Computed values

Q: What does HSE06 give for Ge on Si's site next to interstitial Cr in diamond cubic Si in Fd-3m (charge +1, spin 5/2, about C2v symmetry, nucleus: Si with 3 Si at 2.33 to 2.41 Å, 1 Ge at 2.46 Å and 1 Cr at 2.49 Å, 2.49 Å from the atom with the most spin, mean of 2 alike) (remark: the isotropic part lacks core polarization)?
A: The ²⁹Si Fermi contact term is 8.26 MHz and the ²⁹Si dipolar hyperfine coupling T (A∥ = a_iso + 2T) is 0.67 MHz.

Task: estimate the HSE06 result for Cl on C's site next to a vacancy of Si in 4H-SiC in P63mc (4H polytype, charge +1, spin 1, on the hexagonal site of Si and the quasi-cubic site of C, about Cs symmetry, nucleus: Si with 4 C at 1.83 to 1.91 Å, 3.18 Å from the atom with the most spin, mean of 2 alike) (remark: the isotropic part lacks core polarization).
Answer: ²⁹Si Fermi contact term 10.2 MHz and ²⁹Si dipolar hyperfine coupling T (A∥ = a_iso + 2T) -0.22 MHz